Calculated properties

| Crystal | Symmetry | System | Method | Remark | Result |
|---|---|---|---|---|---|
| delafossite CuInO2 | R-3m | Nd on In's site, in the growth that favours it most | r2SCAN with HSE06 band edges | - | formation energy with Fermi level at valence band top (charge 0) 0.79 eV |
| Cu₆SnWSe₈ | F4̄3m | missing tin atom (VSn), in the growth that favours it most | r2SCAN with HSE06 band edges | - | formation energy with Fermi level at valence band top (charge +2) 0.87 eV; formation energy with Fermi level at valence band top (charge +1) 1.41 eV; formation energy with Fermi level at valence band top (charge -1) 3.18 eV; formation energy with Fermi level at valence band top (charge -2) 3.64 eV; formation energy with Fermi level at valence band top (charge -3) 5.39 eV |
| PbFCl-type SrClF | - | interstitial chlorine (Clᵢ), in the growth that favours it most | r2SCAN with HSE06 band edges | further charges may be stable | formation energy with Fermi level at valence band top (charge +1) 1.38 eV; formation energy with Fermi level at valence band top (charge 0) 4.03 eV; formation energy with Fermi level at valence band top (charge -1) 6.50 eV |
| Zn4SeS3 | P-43m | Se vacancy, in the growth that favours it most | r2SCAN with HSE06 band edges | - | formation energy with Fermi level at valence band top (charge +2) -0.81 eV; formation energy with Fermi level at valence band top (charge +1) 1.03 eV; formation energy with Fermi level at valence band top (charge 0) 2.19 eV; formation energy with Fermi level at valence band top (charge -1) 4.88 eV; formation energy with Fermi level at valence band top (charge -2) 7.60 eV |